Calculated properties

r2SCAN on HSE06 geometries gives Rh on Si's site in 4H-SiC (P63mc) (4H polytype, charge -2, spin 3/2, on the hexagonal site of Si, about C3v symmetry, nucleus: C with 3 Si at 1.82 Å and 1 Rh at 2.09 Å, 2.09 Å from the atom with the most spin) (remark: in a test radical the isotropic part was over 25% off the all-electron value) a ¹³C isotropic hyperfine parameter a_iso of 10.1 MHz and a dipolar ¹³C hyperfine coupling constant T (A∥ = a_iso + 2T) of 4.09 MHz.
DD-PBE0 on HSE06 geometries predicts that an aluminum–nitrogen defect pair (Al_C–N_C) in diamond (carbon) (charge +1, spin 1/2, about Cs symmetry, nucleus: C with 4 C at 1.53 to 1.54 Å, 2.37 Å from the atom with the most spin, mean of 2 alike) (remark: probably depends on the cell's size) has a ¹³C isotropic hyperfine parameter a_iso of 6.65 MHz, a dipolar ¹³C hyperfine coupling constant T (A∥ = a_iso + 2T) of 3.86 MHz and an atomic spin population (Voronoi partitioning) of 0.025 electrons.